| formula | symmetry | theory | calculated E_g [eV] |
|---|---|---|---|
| 3R-CaGe2 | R-3m | LAK | 0.00 |